DFT results

monoclinic ZrO$_2$ (P2$_1$/c), Si-Si pair (Si$_{\mathrm{Zr}}$–Si$_{\mathrm{Zr}}$), charge -1, spin 1/2, about C1 symmetry, nucleus: Zr with 7 O at 2.07 to 2.26 Å, 3.37 Å from the atom with the most spin / HSE06 (remark: hardly checked against measurements for such a metal; this charge is never the stable one; much of the isotropic part may be the PAW potential's error; the isotropic part is numerically unsure by about 3 MHz; the orbital term is left out, and may be large; the isotropic part lacks core polarization) / isotropic ⁹¹Zr hyperfine coupling a: 19.4 MHz
ordered Hf$_{0.5}$Zr$_{0.5}$O$_2$ (Pc), Al-W pair (Al$_{\mathrm{Zr}}$–W$_{\mathrm{Hf}}$), polar orthorhombic phase, Hf and Zr in alternate (001) planes, charge -2, spin 3/2, about C1 symmetry, nucleus: Zr with 7 O at 2.02 to 2.41 Å, 3.06 Å from the atom with the most spin / r2SCAN on HSE06 geometries (remark: hardly checked against measurements for such a metal; the isotropic part is numerically unsure by about 3 MHz; the isotropic part lacks core polarization; in a test radical the isotropic part was over 25% off the all-electron value) / isotropic ⁹¹Zr hyperfine coupling a: 5.16 MHz